DFT results

Mg-Y-Au compound Mg3Y2Au4 (P-3m1, trigonal), (11-20) facet, d_slab = 9.5 Å
functional: r2SCAN
work function Φ: 3.7 eV

Fe-Al compound Fe2Al (I4/mmm, tetragonal), (100) facet, d_slab = 7.2 Å
functional: rMS-RPBEl
work function Φ: 3.8 eV

Zr3Se4 (zirconium selenide), (001) surface slab, around 12 angstroms thick, outermost selenium swapped out for sulfur
functional: r2SCAN
work function Φ: 4.7 eV

Pd-Au compound PdAu2 (R-3m, rhombohedral), (10-11) facet, d_slab = 8.6 Å
functional: r²SCAN+SOC
work function Φ: 5.1 eV